Computed values

crystal	space group	system	functional	result
TaVS5	P-1, #2	-	HSE	calculated band gap 0.00 eV
GaB3As3Bi	P3m1, #156	-	HSE	mean electron mass 0.28 electron masses
SnPbGe3Si3	Pm, #6	+1.6% biaxial strain in (001), no Poisson relaxation	SevenNet-0 (machine-learned potential)	lowest optical phonon at the zone centre (negative if imaginary) 41.59 cm⁻¹
Ba2IrO4	I4/mmm, #139	uniaxial [110] strain of -1.5%, laterally clamped	r²SCAN	density of states within about 0.2 eV of the Fermi level 0.487 states/eV per atom; energy relative to the unstrained cell 2.623 meV/atom; uniaxial stress, positive in tension -3.749 GPa